DFT results

BaCaAg (space group I4mm) | r²SCAN | Ba 5p orbital occupancy per atom 6.0 | occupied Ba 5p band centre relative to EF -14.45 eV | Ag 4d orbital occupancy per atom 9.9 | occupied Ag 4d band centre relative to EF -4.92 eV
Zr4PdGe (space group P4/mcc, #124) | r²SCAN | Zr 4d orbital occupancy per atom 3.0 | occupied Zr 4d band centre relative to EF -1.55 eV | Pd 4d orbital occupancy per atom 9.2 | occupied Pd 4d band centre relative to EF -4.01 eV | Ge 4s orbital occupancy per atom 1.3 | occupied Ge 4s band centre relative to EF -9.00 eV
Y2TiPt3Al4 (space group P-4m2, #115) | r²SCAN | Al 3p orbital occupancy per atom 2.3 | occupied Al 3p band centre relative to EF -3.09 eV
Ba6AgIn5 (space group Cmmm, #65) | r²SCAN | Ba 5p orbital occupancy per atom 6.0 | occupied Ba 5p band centre relative to EF -14.11 eV | Ag 4d orbital occupancy per atom 9.9 | occupied Ag 4d band centre relative to EF -4.61 eV | In 5s orbital occupancy per atom 1.7 | occupied In 5s band centre relative to EF -5.01 eV
HoCo6Ge6 (space group P6/mmm, #191) | r²SCAN | Ge 4p orbital occupancy per atom 2.9 | occupied Ge 4p band centre relative to EF -4.19 eV
CaLaMnNbO6 (space group Pc, #7) | r2SCAN+U | La 5d orbital occupancy per atom 1.2 | centroid of the occupied La 5d PDOS (E_VBM = 0) -4.04 eV | La 4f orbital occupancy per atom 0.2 | centroid of the occupied La 4f PDOS (E_VBM = 0) -3.01 eV | Mn 3d orbital occupancy per atom 5.2 | centroid of the occupied Mn 3d PDOS (E_VBM = 0) -2.40 eV
Sb2OF8 (space group C2/m) | r2SCAN+rVV10 | Sb 5s orbital occupancy per atom 0.6 | centroid of the occupied Sb 5s PDOS (E_VBM = 0) -8.57 eV | Sb 5p orbital occupancy per atom 0.9 | centroid of the occupied Sb 5p PDOS (E_VBM = 0) -5.26 eV | O 2p orbital occupancy per atom 5.2 | centroid of the occupied O 2p PDOS (E_VBM = 0) -1.33 eV
GaAsS4 (space group P21/c, #14) | r2SCAN+rVV10 | S 3p orbital occupancy per atom 4.5 | centroid of the occupied S 3p PDOS (E_VBM = 0) -2.32 eV
CaGa2Se2S2 (space group Cccm, #66) | r²SCAN | Ga 4s orbital occupancy per atom 1.0 | centroid of the occupied Ga 4s PDOS (E_VBM = 0) -6.95 eV | Ga 4p orbital occupancy per atom 1.7 | Se 4p orbital occupancy per atom 4.7 | centroid of the occupied Se 4p PDOS (E_VBM = 0) -1.97 eV | S 3p orbital occupancy per atom 4.8
Sr2InTaO6 (space group Fm-3m, #225) | r²SCAN | In 5s orbital occupancy per atom 0.5 | centroid of the occupied In 5s PDOS (E_VBM = 0) -5.50 eV | In 5p orbital occupancy per atom 0.7 | centroid of the occupied In 5p PDOS (E_VBM = 0) -3.45 eV | Ta 5d orbital occupancy per atom 2.4 | centroid of the occupied Ta 5d PDOS (E_VBM = 0) -3.53 eV
C8H17Cl4N3O4Sn (space group Ima2) | r2SCAN+rVV10 | Sn 5p orbital occupancy per atom 1.1 | centroid of the occupied Sn 5p PDOS (E_VBM = 0) -3.82 eV | C 2p orbital occupancy per atom 2.6 | centroid of the occupied C 2p PDOS (E_VBM = 0) -5.10 eV | O 2p orbital occupancy per atom 4.7 | centroid of the occupied O 2p PDOS (E_VBM = 0) -3.01 eV
LiTlThSe3 (space group Cmcm, #63) | r2SCAN+rVV10 | Se 4p orbital occupancy per atom 4.6 | centroid of the occupied Se 4p PDOS (E_VBM = 0) -1.60 eV
K3Tl2AcO6 (space group C2/m, #12) | r²SCAN | Ac 6d orbital occupancy per atom 1.1 | centroid of the occupied Ac 6d PDOS (E_VBM = 0) -2.06 eV | Ac 5f orbital occupancy per atom 0.5 | centroid of the occupied Ac 5f PDOS (E_VBM = 0) -1.53 eV | O 2p orbital occupancy per atom 4.9 | centroid of the occupied O 2p PDOS (E_VBM = 0) -1.28 eV
CuAlOTe (space group P4/nmm) | r²SCAN | Te 5s orbital occupancy per atom 1.8 | occupied Te 5s band centre relative to EF -11.97 eV | Te 5p orbital occupancy per atom 4.4 | occupied Te 5p band centre relative to EF -3.74 eV
CuSb2Xe4F20 (space group I-4, #82) | r2SCAN+U+rVV10 | Cu 3d orbital occupancy per atom 9.1 | centroid of the occupied Cu 3d PDOS (E_VBM = 0) -2.60 eV | Sb 5s orbital occupancy per atom 0.6 | centroid of the occupied Sb 5s PDOS (E_VBM = 0) -7.36 eV | Sb 5p orbital occupancy per atom 0.8 | centroid of the occupied Sb 5p PDOS (E_VBM = 0) -4.09 eV
CsTlZnI4 (space group P21/m) | r2SCAN+rVV10 | Cs 5p orbital occupancy per atom 6.0 | centroid of the occupied Cs 5p PDOS (E_VBM = 0) -7.53 eV | Tl 6s orbital occupancy per atom 2.0 | centroid of the occupied Tl 6s PDOS (E_VBM = 0) -3.84 eV | Tl 6p orbital occupancy per atom 0.9 | Zn 3d orbital occupancy per atom 10
Pd5Ge (space group Cmmm, #65) | r²SCAN | Pd 4d orbital occupancy per atom 9.3 | occupied Pd 4d band centre relative to EF -2.71 eV | Ge 4s orbital occupancy per atom 1.5 | occupied Ge 4s band centre relative to EF -9.05 eV | Ge 4p orbital occupancy per atom 2.5 | occupied Ge 4p band centre relative to EF -4.49 eV
Y6Co2Ir (space group C2/m, #12) | r²SCAN | Y 4d orbital occupancy per atom 2.1 | occupied Y 4d band centre relative to EF -1.57 eV | Co 3d orbital occupancy per atom 7.9 | occupied Co 3d band centre relative to EF -1.77 eV | Ir 5d orbital occupancy per atom 8.1 | occupied Ir 5d band centre relative to EF -2.43 eV
LaZn11Ge (space group C2/m, #12) | r²SCAN | Ge 4s orbital occupancy per atom 1.7 | occupied Ge 4s band centre relative to EF -8.95 eV | Ge 4p orbital occupancy per atom 3.8 | occupied Ge 4p band centre relative to EF -3.89 eV
Mn3OF5 (space group P-1, #2) | r2SCAN+U | Mn 3d orbital occupancy per atom 5.0 | centroid of the occupied Mn 3d PDOS (E_VBM = 0) -2.70 eV | O 2p orbital occupancy per atom 5.1 | centroid of the occupied O 2p PDOS (E_VBM = 0) -2.88 eV | F 2p orbital occupancy per atom 5.7 | centroid of the occupied F 2p PDOS (E_VBM = 0) -5.11 eV
Y2GaTe (space group Cmcm, #63) | r2SCAN+rVV10 | Y 4d orbital occupancy per atom 2.1 | occupied Y 4d band centre relative to EF -2.31 eV | Ga 4s orbital occupancy per atom 1.1 | occupied Ga 4s band centre relative to EF -6.19 eV | Ga 4p orbital occupancy per atom 2.4 | occupied Ga 4p band centre relative to EF -1.86 eV
Tl2Sc2SnS6 (space group C2/m, #12) | r2SCAN+rVV10 | Sn 5p orbital occupancy per atom 2.0 | S 3p orbital occupancy per atom 4.7 | centroid of the occupied S 3p PDOS (E_VBM = 0) -2.47 eV
Ba4ScU3O12 (space group C2/m) | r2SCAN+U | U 5f orbital occupancy per atom 2.7 | centroid of the occupied U 5f PDOS (E_VBM = 0) -2.14 eV | O 2p orbital occupancy per atom 4.9 | centroid of the occupied O 2p PDOS (E_VBM = 0) -4.45 eV
AgCN4H4 (space group P-1) | r2SCAN+rVV10 | H 1s orbital occupancy per atom 0.6 | centroid of the occupied H 1s PDOS (E_VBM = 0) -6.55 eV